Simulation summary

Ca2 Rh1 Sr1 (Cmcm, No. 63) by r²SCAN, from the Fermi surface -> average Drude plasma frequency 2.99 eV
C4 Hf1 Zr3 (Pm-3m, No. 221) by r²SCAN, from the Fermi surface -> average Drude plasma frequency 2.91 eV
Sc2CoIn8 (P4/mmm) by r²SCAN, from the Fermi surface -> average Drude plasma frequency 4.24 eV
Mo3 Ta1 (Immm, No. 71) by r²SCAN, from the Fermi surface -> average Drude plasma frequency 7.03 eV
Ni3 Pd1 Si4 (P2_1/m, No. 11) by r²SCAN, from the Fermi surface -> average Drude plasma frequency 5.00 eV
As4 Ba1 K1 Zn4 (P4/mmm, No. 123) by r²SCAN+rVV10, from the Fermi surface -> average Drude plasma frequency 2.63 eV
N4 Na1 Zr3 (R-3m, No. 166) by r²SCAN, from the Fermi surface -> average Drude plasma frequency 3.15 eV
N1 Si1 Ti3 (Cmcm, No. 63) by r²SCAN, from the Fermi surface -> average Drude plasma frequency 3.42 eV